At the r2SCAN+rVV10 level, EuAg7GaSn3Te4Se8 (P1, no. 1) shows an energy of formation of -0.38 eV per atom.
According to PBEsol, SrGeN2 (P212121, no. 19) has an energy of formation of -0.67 eV per atom.
At the r2SCAN level, NaSrScMoO6 (Pc, no. 7) shows an energy of formation of -2.85 eV per atom.
According to r2SCAN, Sr2MnCu2N (Cmmm) has an energy of formation of -0.28 eV per atom.
According to r2SCAN+rVV10, RbAlTiO4 (P-1, no. 2) has an energy of formation of -3.08 eV per atom.
At the r2SCAN+rVV10 level, AgIn3Te2Se3 (P1, no. 1) shows an energy of formation of -0.50 eV per atom.
According to r2SCAN, Co3PdPt2 (P4/mmm) has an energy of formation of -0.07 eV per atom.
At the r2SCAN+rVV10 level, Mg4ON2 (R3m, no. 160) shows an energy of formation of -1.45 eV per atom.
At the r2SCAN level, Ir24Zn13Si11 (P-3m1, no. 164) shows an energy of formation of -0.45 eV per atom.
According to r2SCAN, Li3Ti3Ta5Ir8Si8 (R3m, no. 160) has an energy of formation of -0.87 eV per atom.
At the r2SCAN+rVV10 level, Hf9PdZn3Pb (P63/mmc, no. 194) shows an energy of formation of -0.11 eV per atom.
At the r2SCAN level, HfZr35Ni11N12Po (P1, no. 1) shows an energy of formation of -1.03 eV per atom.
According to r2SCAN, Li2CaMgAl2N4 (Pc) has an energy of formation of -1.14 eV per atom.
According to r2SCAN+U, Ni3MoO6 (R3, no. 146) has an energy of formation of -1.47 eV per atom.
According to r2SCAN+rVV10, MgCdS2 (P212121, no. 19) has an energy of formation of -1.18 eV per atom.
According to r2SCAN, BaBeO2 (Cmce) has an energy of formation of -2.92 eV per atom.
According to r2SCAN, LiHf2N3 (C2/m, no. 12) has an energy of formation of -1.76 eV per atom.
According to r2SCAN, La4IrCu2Si3HBr (P3m1, no. 156) has an energy of formation of -0.93 eV per atom.
According to r2SCAN, RuIr2O6 (P42/mnm, no. 136) has an energy of formation of -1.04 eV per atom.
According to r2SCAN, Ca3Al7Si5 (P31m, no. 157) has an energy of formation of -0.26 eV per atom.
At the r2SCAN level, Ta2V3O12 (Pbcn) shows an energy of formation of -2.77 eV per atom.
At the HSE06+D3 level, In5SnSb3Te (P1, no. 1) shows an energy of formation of -0.12 eV per atom.
At the optB86b-vdW level, GaCl3 (gallium(III) chloride) (Cmce, no. 64) shows an energy of formation of -1.26 eV per atom. As measured, GaCl3 (phase not stated) has a formation enthalpy of -524.7 kJ/mol, or -1.36 eV/atom (298 K).
At the r2SCAN+rVV10 level, AlSF7 (P-1, no. 2) shows an energy of formation of -2.70 eV per atom.